Computed values

amorphous In-Zn oxide (In:Zn = 1:2), O atom (neighbours In at 2.09 Å (which has 5 O), In at 2.22 Å (6 O), In at 2.29 Å (6 O), In at 2.31 Å (6 O)), defect-free, quenched sample 6, 1 eV broadening, energy scale calibrated to ZnO's measured peak / LAK with a full core hole on r2SCAN geometries (remark: not checked against measurements; a learned potential made the glass) / O K-edge absorption cross section at the 1st of 2 peaks 1.06 Mb / maximum cross-section σ_max of O K-edge absorption peak 2 of 2 0.83 Mb
Mo (Im-3m), O-O pair (interstitial O), 108-site supercell, 2.45 Å apart, sharing no host neighbours, each O beside 4 Mo / PBEsol on rescaled r2SCAN geometries (remark: not checked against measurements; the interaction reaches far, so further shells and periodic images may matter) / binding energy Eb (positive values indicate an attractive interaction) 0.868 eV
Nb substituting for Ru in amorphous Ru₅₀Ta₅₀, mean across local environments, one per site / r²SCAN (remark: not checked against measurements; a learned potential made the glass; only 1 site gave a value; sites were chosen for an easy hop of the host's atom) / binding energy of the solute–V_Ru pair at neighbouring sites (positive = bound) -0.07 eV
two-step (AB) thermal ALD of W on single-crystal W(110), A = WF₆, B = (CH₃)₂NNH₂, doses: 10 Pa for 2 s then 100 Pa for 10 s, with 5 s purges / a mean-field microkinetic model on optB88-vdW//rev-vdW-DF2 (worse than guessing on published processes) (remark: this model missed its lab check; saturation is unsure, as dense layers rebuild the surface; no growth of W, with solid C favoured; that may be false, as this functional puts deposition too far uphill) / net per-cycle W growth at 100 °C 0.00 atoms/nm² / net per-cycle W growth at 200 °C 0.00 atoms/nm² / net per-cycle W growth at 300 °C 0.00 atoms/nm² / net per-cycle W growth at 400 °C 0.00 atoms/nm²
clean Ru(0001) surface, band of the symmetric Ru-C stretch of CH2 bonded to three Ru (one mode per cell) at the reacting site after the step Me* → CH2* + H* (earlier: Me is adsorbed alone), 1.0 nm² per periodic cell / r2SCAN+rVV10 (remark: the product may have lower forms) / mean length of the bonds involved in the stretch 2.078 Å / Cartesian harmonic force constant k coupling the two atoms along their bond 6.8 eV/Å²
substitutional hydrogen on an oxygen site, H_O, in amorphous indium tin zinc oxide (In:Sn:Zn = 4:1:1), mean over sites, Fermi level at the conduction band minimum, against ½O₂ and ½H₂ / HSE06 (relaxed in HSE06) (remark: a learned potential made the glass; not checked against measurements; some of its traps are shallow in r2SCAN, and may ionise in a larger cell; at some sites another trap is over 1 eV lower) / E^f (q = -1) 4.66 eV
amorphous multicomponent oxide with In, Ga and Zn cations in a mole ratio of 1:3:6, O atom (neighbours Ga at 1.86 Å (which has 4 O), Zn at 1.91 Å (4 O), Zn at 2.00 Å (4 O), Zn at 2.14 Å (5 O); 3.31 Å from the defect) at an O vacancy with one H 3.7 Å away (charge -1; as H on metal; the missing O was bonded to 1 Ga and 3 Zn; the metals nearest to the vacant site are Ga at 1.3 Å, Ga at 1.7 Å, Zn at 2.3 Å, Zn at 3.3 Å and Zn at 3.4 Å) / r2SCAN ΔSCF (remark: not checked against measurements; a learned potential made the glass; metals trap two of the electrons, and in HSE06 such forms are almost never as stable as charge +1; without the cell's charged background, about 0.2 eV higher per unit of positive charge) / O 1s chemical shift in binding energy, referenced to the average of all O sites in the defect-free film 0.00 eV
osmium (Os) (P6₃/mmc, no. 194), freestanding (112̄0) thin film (t = 3.01 nm), conduction along [11̄00] at 300 K, 22 atomic planes thick / r²SCAN (remark: not checked against measurements; magnetic here, unlike the bulk, perhaps spuriously; functionals differ widely on its moments) / ballistic conductance per unit width at E − EF = -0.2 eV 24.6 G₀/nm / ballistic conductance per unit width at E − EF = -0.1 eV 24.2 G₀/nm / ballistic conductance per unit width at E − EF = +0.1 eV 23.9 G₀/nm / ballistic conductance per unit width at E − EF = +0.2 eV 24.4 G₀/nm
amorphous multicomponent oxide with In, Ga and Zn cations in a mole ratio of 3:2:1, O atom (bonded to 1 In and 2 Ga; 2.64 Å from the defect) at interstitial H (charge -1; as H on metal; nearest metals In at 1.8 Å, In at 1.9 Å, Ga at 2.9 Å, Ga at 3.0 Å and Ga at 3.1 Å) / r²SCAN (remark: not checked against measurements; a learned potential made the glass; usually not the lowest form at this charge; includes a lasting rearrangement of the glass; without the cell's charged background, about 0.2 eV higher per unit of positive charge; with the core hole its sign may differ) / O 1s BE shift (initial state only) vs. mean O BE of the defect-free film 0.21 eV / initial-state O 1s core-level binding energy shift relative to the same atom in the defect-free structure -0.18 eV
Pt_S defect in a free-standing 1T-HfS₂ monolayer / r2SCAN+rVV10 (remark: a lower bound, as the guest's own compounds aren't counted; not checked against measurements) / E_f (q = 0, Hf-rich, μ_Pt = μ(fcc Pt)) -0.06 eV / E_f (q = 0, S-rich, μ_Pt = μ(fcc Pt)) 2.54 eV
wurtzite ZnO with Li on 4.17% of the cation sites and compensating vacancies on 2.08% of the O sites, stress-free, one quasi-random Zn46Li2O47 cell, single domain / r²SCAN (remark: not checked against measurements) / elastic stiffness C11 194 GPa / elastic stiffness C12 118 GPa / elastic stiffness C13 103 GPa / elastic stiffness C33 200 GPa / elastic stiffness C44 35 GPa
Nb-doped KTaO₃ perovskite (1 Nb replacing Ta per 8 f.u.), stress-free, space group Pm-3m, pseudocubic axes a ≤ b ≤ c / DFT-LDA (remark: the same calculation in r2SCAN+rVV10 missed its lab check; functionals disagree on whether it's polar; the soft mode is very sensitive to the pseudopotentials) / soft-mode frequency along the a axis 41 1/cm / soft-mode frequency ωs in the b direction 41 1/cm / soft-mode frequency along the c axis 41 1/cm / relative weight of the soft mode in the phonon part of the permittivity (E ∥ a) 0.59 / fractional soft-mode contribution to ε_ion along b 0.59 / soft-mode fraction of the ionic dielectric tensor component ε_ion,cc 0.59